Calculations on β-Y2Si2O7 [C2/m] with MACE-MPA-0 (machine-learned potential) yield a B0 of 133 GPa. In the lab, Y2Si2O7 (γ, P21/c) shows a bulk modulus of 112 GPa (ceramic). With PET-OMat-S (machine-learned potential), we obtain for monoclinic Ta2NbC3 [#12] a B0 of 306 GPa. Calculations on cubic NiAl2 [#225] (on the lattice of AuAl2) with PBEsol yield a B0 of 46 GPa. With LDA, we obtain for trigonal GeSSe [#156] a B0 of 41 GPa. Calculations on trigonal NbMoN2 [#164] with PET-OMat-S (machine-learned potential) yield a B0 of 320 GPa. Calculations on hexagonal Be5Zr [#191] with vdW-DF-cx (remark: doubtful: the result may have an error that comes from the set-up or the analysis) yield a B0 of 117 GPa. With SevenNet-0 (machine-learned potential), we obtain for orthorhombic Mg4HfTiO8 [#17] a B0 of 139 GPa. With MACE-MPA-0 (machine-learned potential), we obtain for FeGa [Pm-3m] a B0 of 113 GPa. With MACE-MPA-0 (machine-learned potential), we obtain for ReO3-type tungsten trioxide a B0 of 208 GPa. When WO3 (P21/c) is measured, the bulk modulus is 27 GPa. With PET-OMat-S+D3(BJ) (machine-learned potential), we obtain for monoclinic In4Ga2P3As3 [#8] a B0 of 62 GPa. With PBE, we obtain for trigonal BAlAsSb [#156] a B0 of 77 GPa. Calculations on rock-salt indium nitride [#225] with LDA yield a B0 of 190 GPa. Experimentally, InN (Fm-3m) has a bulk modulus of 170 GPa (rocksalt).